Calculated properties

Nd3SbO7 (No. 63) by r2SCANh (remark: 4f moments left out) => magnetic moment per atom 0.00 μ_B/atom
OsCo2Si (No. 216) by DFT-r2SCAN => magnetic moment per atom 0.86 μ_B/atom
Co2AgSeCl3 (No. 115) by DFT-r2SCAN => magnetic moment per atom 0.00 μ_B/atom
SrBC2Cl (No. 40) by DFT-r2SCAN => magnetic moment per atom 0.00 μ_B/atom
Mn2Cu5Al (P4/mmm) by DFT-r2SCAN => magnetic moment per atom 0.98 μ_B/atom
IrLiP (No. 129) by DFT-r2SCAN => magnetic moment per atom 0.00 μ_B/atom
Co2GeSi2 (P3m1) by DFT-r2SCAN => magnetic moment per atom 0.00 μ_B/atom
LuBiTa2O8 (P2) by DFT-r2SCAN => magnetic moment per atom 0.00 μ_B/atom
OsCa2LiO6 (No. 14) by DFT-r2SCAN => magnetic moment per atom 0.10 μ_B/atom
HgRbCsCl4 (No. 40) by r2SCAN+rVV10 => magnetic moment per atom 0.00 μ_B/atom
TiCl3 (No. 2) by DFT-PBE => magnetic moment per atom 0.25 μ_B/atom
KNbC3N3 (No. 187) by DFT-r2SCAN => magnetic moment per atom 0.00 μ_B/atom
CrMnO2 (No. 15) by DFT-r2SCAN => magnetic moment per atom 0.25 μ_B/atom
Sn3Cs3SiCl13 (No. 6) by HSEsol => magnetic moment per atom 0.00 μ_B/atom
Pd2Rh3Ni8H5 (No. 12) by DFT-r2SCAN => magnetic moment per atom 0.43 μ_B/atom
Ba5Cd2Sb4O2 (C2/m) by DFT-r2SCAN => magnetic moment per atom 0.00 μ_B/atom
CsKPt3Se4 (Fmm2) by r2SCAN+rVV10 => magnetic moment per atom 0.00 μ_B/atom
CdCaF4 (No. 123) by DFT-r2SCAN => magnetic moment per atom 0.00 μ_B/atom
AlPO4 (No. 5) by DFT-r2SCAN => magnetic moment per atom 0.00 μ_B/atom
BaThF6 (P-6m2) by DFT-r2SCAN => magnetic moment per atom 0.00 μ_B/atom
BeMg2BaSe4 (No. 40) by HSEsol => magnetic moment per atom 0.00 μ_B/atom
CrAlAg2O4 (No. 164) by r2SCAN+U => magnetic moment per atom 0.00 μ_B/atom
TiVMn (P4/nmm) by DFT-r2SCAN => magnetic moment per atom 0.00 μ_B/atom
Ru2La3Si3 (No. 63) by DFT-r2SCAN => magnetic moment per atom 0.00 μ_B/atom
RuLi2O4 (No. 7) by DFT-r2SCAN => magnetic moment per atom 0.00 μ_B/atom
CuBiOS (No. 129) by HSE06+D3 => magnetic moment per atom 0.00 μ_B/atom
Th2Na3CsF12 (No. 143) by DFT-r2SCAN => magnetic moment per atom 0.00 μ_B/atom
FeAgRb2F6 (No. 225) by r2SCAN+U => magnetic moment per atom 0.00 μ_B/atom
Be3Eu3AsP2 (No. 189) by DFT-r2SCAN => magnetic moment per atom 2.54 μ_B/atom
Mo2Ti5C3N4 (No. 160) by DFT-r2SCAN => magnetic moment per atom 0.00 μ_B/atom
AlRbH4 (No. 141) by r2SCAN+rVV10 => magnetic moment per atom 0.00 μ_B/atom
Sn2ThO6 (No. 12) by r2SCANh => magnetic moment per atom 0.00 μ_B/atom